kuksite (O₁₄P₂Pb₃TeZn₃) by DFT (r2SCAN) -> largest longitudinal e 0.47 C/m², largest longitudinal d 7.4 pC/N, largest shear d 16.5 pC/N, size of hydrostatic d 0.0 pC/N, largest longitudinal g 36.1 mV m/N, largest thickness coupling k2 0.9 %
B₈O in No. 8 by DFT (r2SCAN) -> largest longitudinal e 0.21 C/m², largest longitudinal d 0.6 pC/N, largest shear d 1.3 pC/N, size of hydrostatic d 0.2 pC/N, largest longitudinal g 8.7 mV m/N, largest thickness coupling k2 0.1 %
NiP₂Se₆ in No. 5 by r²SCAN+rVV10 and r²SCAN -> largest longitudinal e 0.11 C/m², largest longitudinal d 2.9 pC/N, size of hydrostatic d 0.8 pC/N, largest longitudinal g 17.2 mV m/N, largest thickness coupling k2 0.1 %, largest shear thickness coupling k2 0.3 %
Ba₂F₈Nb in No. 8 by r²SCAN and HSE06 -> largest longitudinal e 0.30 C/m², largest longitudinal d 3.5 pC/N, largest shear d 5.7 pC/N, size of hydrostatic d 3.5 pC/N, largest longitudinal g 45.3 mV m/N, largest thickness coupling k2 0.9 %
Sr3Ca3As4P2 in P-62m by r²SCAN+rVV10 and r²SCAN -> largest longitudinal e 0.15 C/m², largest longitudinal d 2.8 pC/N, largest shear d 5.6 pC/N, size of hydrostatic d 0.0 pC/N, largest longitudinal g 32.4 mV m/N, largest thickness coupling k2 0.3 %
Bi₂Ca₂Zn in No. 36 by r²SCAN+rVV10 and r²SCAN -> largest longitudinal e 1.57 C/m², largest longitudinal d 74.3 pC/N, largest shear d 79.7 pC/N, size of hydrostatic d 31.8 pC/N, largest longitudinal g 190 mV m/N, largest thickness coupling k2 22.2 %
AsMgSbSr₂ in No. 36 by r²SCAN+rVV10 and r²SCAN -> largest longitudinal e 0.40 C/m², largest longitudinal d 9.9 pC/N, largest shear d 18.8 pC/N, size of hydrostatic d 1.3 pC/N, largest longitudinal g 75.6 mV m/N, largest thickness coupling k2 1.9 %
Ge₂Na₂S₆Zn in No. 9 by DFT (r2SCAN) -> largest longitudinal e 0.46 C/m², largest longitudinal g 256 mV m/N, largest clamped film e31f 0.42 C/m²
CuAu-ordered CuAlSe2 in P-4m2 by r²SCAN+rVV10 and r²SCAN -> largest longitudinal e 0.03 C/m², largest longitudinal d 0.9 pC/N, largest shear d 2.1 pC/N, size of hydrostatic d 0.0 pC/N, largest longitudinal g 12.7 mV m/N, largest thickness coupling k2 0.0 %
CuF₄Sr in No. 36 by r²SCAN and HSE06 -> largest longitudinal e 0.36 C/m², largest longitudinal d 8.2 pC/N, largest shear d 21.2 pC/N, size of hydrostatic d 1.0 pC/N, largest longitudinal g 89.9 mV m/N, largest thickness coupling k2 1.6 %
CuAu-I ordered As₂GaIn in No. 115 by r²SCAN+rVV10 and r²SCAN -> largest longitudinal e 0.18 C/m², largest longitudinal d 1.9 pC/N, largest shear d 3.7 pC/N, size of hydrostatic d 0.0 pC/N, largest longitudinal g 14.0 mV m/N, largest thickness coupling k2 0.2 %
AlO₅ScSr₂ in No. 46 by DFT (r2SCAN) -> largest longitudinal e 0.69 C/m², largest longitudinal d 4.6 pC/N, largest shear d 8.5 pC/N, size of hydrostatic d 4.5 pC/N, largest longitudinal g 33.3 mV m/N, largest thickness coupling k2 1.8 %
BeTe₂Zn in No. 8 by r²SCAN+rVV10 and r²SCAN -> largest longitudinal e 0.14 C/m², largest longitudinal d 1.7 pC/N, largest shear d 3.2 pC/N, size of hydrostatic d 0.1 pC/N, largest longitudinal g 20.0 mV m/N, largest thickness coupling k2 0.2 %
GeLi₂Zn in No. 216 by DFT (r2SCAN) -> largest longitudinal e 1.05 C/m², largest longitudinal d 7.6 pC/N, largest shear d 13.2 pC/N, size of hydrostatic d 0.0 pC/N, largest longitudinal g 25.9 mV m/N, largest thickness coupling k2 2.6 %
Lu₇O₁₂Y in No. 24 by DFT (r2SCAN) -> largest longitudinal e 0.02 C/m², largest longitudinal d 0.1 pC/N, largest shear d 0.4 pC/N, size of hydrostatic d 0.0 pC/N, largest longitudinal g 1.2 mV m/N, largest thickness coupling k2 0.0 %
BaGaNO in No. 29 by DFT (r2SCAN) -> largest longitudinal e 0.35 C/m², largest longitudinal d 3.9 pC/N, largest shear d 9.7 pC/N, size of hydrostatic d 1.5 pC/N, largest longitudinal g 23.7 mV m/N, largest thickness coupling k2 0.5 %